Simulation summary

DFT-HSE06 gives a N monovacancy next to B substituting for Al (V_N–B_Al) in aluminium nitride (M_tot = 0 μ_B at q = +1, M_tot = 1 μ_B at q = 0) (remark: such values missed their lab check) a relaxation energy (charge +1, from the geometry of charge 0) of 0.98 eV, a Huang Rhys factor (charge +1, from the geometry of charge 0) of 12, an effective phonon energy (charge +1, along the +1/0 configuration coordinate) of 77 meV, a relaxation energy (charge 0, from the geometry of charge +1) of 0.74 eV, a Huang Rhys factor (charge 0, from the geometry of charge +1) of 9.5 and an effective phonon energy (charge 0, along the +1/0 configuration coordinate) of 70 meV. DFT-HSE06 gives C substituting for Si next to B substituting for Si (C_Si–B_Si) in β-trisilicon tetranitride (spin-polarized, total moment 2 μB at charge state +1 and 1 μB at charge state 0, not the lowest-energy structure but a metastable one at charge state 0) (remark: such values missed their lab check) a relaxation energy (charge +1, from the geometry of charge 0) of 0.91 eV, a Huang Rhys factor (charge +1, from the geometry of charge 0) of 14, an effective phonon energy (charge +1, along the +1/0 configuration coordinate) of 56 meV, a relaxation energy (charge 0, from the geometry of charge +1) of 1.07 eV, a Huang Rhys factor (charge 0, from the geometry of charge +1) of 16 and an effective phonon energy (charge 0, along the +1/0 configuration coordinate) of 61 meV. DFT-r2SCAN predicts that Tc substituting for In (Tc_In) in bixbyite indium sesquioxide (Ia-3, No. 206) (on In bonded to 6 O at 2.18 Å on average, magnetization 2 μB per cell at charge +2 and 3 μB per cell at charge +1, not the lowest-energy form at charge +2) (remark: such values missed their lab check) has a relaxation energy (charge +2, from the geometry of charge +1) of 0.66 eV, a Huang Rhys factor (charge +2, from the geometry of charge +1) of 13, an effective phonon energy (charge +2, along the +2/+1 configuration coordinate) of 43 meV, a relaxation energy (charge +1, from the geometry of charge +2) of 0.78 eV, a Huang Rhys factor (charge +1, from the geometry of charge +2) of 16 and an effective phonon energy (charge +1, along the +2/+1 configuration coordinate) of 44 meV. HISS predicts that C on Al's site next to a vacancy of O in α-Al2O3 (R-3c) (net spin 0 μB at charge +1 and 1 μB at charge 0, in a metastable form at charge 0) (remark: one charge is never the lowest (negative U); such values missed their lab check) has a relaxation energy (charge +1, from the geometry of charge 0) of 1.77 eV, a Huang Rhys factor (charge +1, from the geometry of charge 0) of 21, an effective phonon energy (charge +1, along the +1/0 configuration coordinate) of 79 meV, a relaxation energy (charge 0, from the geometry of charge +1) of 1.67 eV, a Huang Rhys factor (charge 0, from the geometry of charge +1) of 22 and an effective phonon energy (charge 0, along the +1/0 configuration coordinate) of 68 meV. DFT-r2SCAN gives the C self-interstitial next to Sc substituting for Si (C_i–Sc_Si) in 4H-carborundum (P6_3mc, No. 186) (at the k site of the Si sublattice, magnetization 1 μB (charge state 0) and 0 μB (charge state -1), metastable geometry in charge state -1) (remark: such values missed their lab check) a relaxation energy (charge 0, from the geometry of charge -1) of 0.53 eV, a Huang Rhys factor (charge 0, from the geometry of charge -1) of 9.0, an effective phonon energy (charge 0, along the 0/-1 configuration coordinate) of 54 meV, a relaxation energy (charge -1, from the geometry of charge 0) of 0.53 eV, a Huang Rhys factor (charge -1, from the geometry of charge 0) of 8.3 and an effective phonon energy (charge -1, along the 0/-1 configuration coordinate) of 58 meV. DFT-r2SCAN predicts that an O monovacancy next to Ga substituting for Hf (V_O–Ga_Hf) in hafnium zirconate (Pc, No. 7) (2Hf+1Zr-coordinated O site (mean 2.11 Å), net spin polarization 1 μB in the +2 charge state and 0 μB in the +1 charge state) (remark: one charge would lose its carrier to a band; from an extrapolated curve; such values missed their lab check) has a relaxation energy (charge +2, from the geometry of charge +1) of 0.97 eV and a Huang Rhys factor (charge +2, from the geometry of charge +1) of 32. DD-r2SCAN predicts that Zn substituting for Ga next to Al substituting for Ga (Zn_Ga–Al_Ga) in gallium(III) nitride (M_tot = 1 μ_B at q = 0, M_tot = 0 μ_B at q = -1) (remark: from an extrapolated curve; such values missed their lab check) has a relaxation energy (charge 0, from the geometry of charge -1) of 0.48 eV and a Huang Rhys factor (charge 0, from the geometry of charge -1) of 15. DFT-HSE06 gives Sc on Si's site in Si2N2O (Cmc21) (net spin 1 μB at charge 0 and 0 μB at charge -1) (remark: from an extrapolated curve; such values missed their lab check) a relaxation energy (charge 0, from the geometry of charge -1) of 0.79 eV and a Huang Rhys factor (charge 0, from the geometry of charge -1) of 17. HISS gives Mn on Y's site in cubic Y2O3 (Ia-3) (on the Y site with 6 O neighbours at a mean 2.28 Å, net spin 4 μB at charge 0 and 5 μB at charge -1) (remark: such values missed their lab check) a relaxation energy (charge 0, from the geometry of charge -1) of 1.82 eV, a Huang Rhys factor (charge 0, from the geometry of charge -1) of 39, an effective phonon energy (charge 0, along the 0/-1 configuration coordinate) of 44 meV, a relaxation energy (charge -1, from the geometry of charge 0) of 2.03 eV, a Huang Rhys factor (charge -1, from the geometry of charge 0) of 55 and an effective phonon energy (charge -1, along the 0/-1 configuration coordinate) of 34 meV. DFT-r2SCAN predicts that Ag substituting for Si (Ag_Si) in alpha-quartz silicon dioxide (M_tot = 1 μ_B at q = 0, M_tot = 0 μ_B at q = -1) (remark: a lower electronic state was found; such values missed their lab check) has a relaxation energy (charge 0, from the geometry of charge -1) of 0.93 eV, a Huang Rhys factor (charge 0, from the geometry of charge -1) of 45, an effective phonon energy (charge 0, along the 0/-1 configuration coordinate) of 14 meV, a relaxation energy (charge -1, from the geometry of charge 0) of 0.86 eV, a Huang Rhys factor (charge -1, from the geometry of charge 0) of 32 and an effective phonon energy (charge -1, along the 0/-1 configuration coordinate) of 18 meV. HISS predicts that Pt substituting for Ti (Pt_Ti) in rutile titania (M_tot = 0 μ_B at q = 0, M_tot = 1 μ_B at q = -1) (remark: depends on the cell's size; from an extrapolated curve; such values missed their lab check) has a relaxation energy (charge -1, from the geometry of charge 0) of 0.74 eV and a Huang Rhys factor (charge -1, from the geometry of charge 0) of 11. DD-r2SCAN gives Al on As's site in zinc-blende AlAs (F-43m) (net spin 3 μB at charge +1 and 2 μB at charge 0) (remark: such values missed their lab check) a relaxation energy (charge +1, from the geometry of charge 0) of 0.29 eV, a Huang Rhys factor (charge +1, from the geometry of charge 0) of 12, an effective phonon energy (charge +1, along the +1/0 configuration coordinate) of 22 meV, a relaxation energy (charge 0, from the geometry of charge +1) of 0.32 eV, a Huang Rhys factor (charge 0, from the geometry of charge +1) of 12 and an effective phonon energy (charge 0, along the +1/0 configuration coordinate) of 25 meV. HISS gives Fe substituting for Ge (Fe_Ge) in rutile germanium oxide (M_tot = 3 μ_B at q = +1, M_tot = 2 μ_B at q = 0) (remark: such values missed their lab check) a relaxation energy (charge +1, from the geometry of charge 0) of 0.67 eV, a Huang Rhys factor (charge +1, from the geometry of charge 0) of 10, an effective phonon energy (charge +1, along the +1/0 configuration coordinate) of 51 meV, a relaxation energy (charge 0, from the geometry of charge +1) of 0.70 eV, a Huang Rhys factor (charge 0, from the geometry of charge +1) of 11 and an effective phonon energy (charge 0, along the +1/0 configuration coordinate) of 54 meV. DD-r2SCAN predicts that Ru substituting for Cd (Ru_Cd) in cadmium(II) telluride (spin-polarized, total moment 3 μB at charge state +1 and 4 μB at charge state 0, not the lowest-energy structure but a metastable one at charge state +1) (remark: a lower electronic state was found; from an extrapolated curve; such values missed their lab check) has a relaxation energy (charge +1, from the geometry of charge 0) of 0.19 eV and a Huang Rhys factor (charge +1, from the geometry of charge 0) of 23. HISS predicts that Sc substituting for Sn (Sc_Sn) in rutile stannic oxide (M_tot = 2 μ_B at q = +1, M_tot = 1 μ_B at q = 0) (remark: such values missed their lab check) has a relaxation energy (charge +1, from the geometry of charge 0) of 1.38 eV, a Huang Rhys factor (charge +1, from the geometry of charge 0) of 42, an effective phonon energy (charge +1, along the +1/0 configuration coordinate) of 29 meV, a relaxation energy (charge 0, from the geometry of charge +1) of 1.48 eV, a Huang Rhys factor (charge 0, from the geometry of charge +1) of 41 and an effective phonon energy (charge 0, along the +1/0 configuration coordinate) of 32 meV. DFT-HSE06 gives N substituting for O next to Li substituting for Zn (N_O–Li_Zn) in indium gallium zinc oxide (P2/m, No. 10) (cation-ordered cell, O site with 2 Ga + 2 Zn neighbours and average bond length 2.03 Å, M = 1 μB at charge -1, M = 0 μB at charge -2) (remark: the pair isn't bound at some charges; such values missed their lab check) a relaxation energy (charge -1, from the geometry of charge -2) of 1.59 eV, a Huang Rhys factor (charge -1, from the geometry of charge -2) of 73, an effective phonon energy (charge -1, along the -1/-2 configuration coordinate) of 19 meV, a relaxation energy (charge -2, from the geometry of charge -1) of 1.19 eV, a Huang Rhys factor (charge -2, from the geometry of charge -1) of 47 and an effective phonon energy (charge -2, along the -1/-2 configuration coordinate) of 22 meV.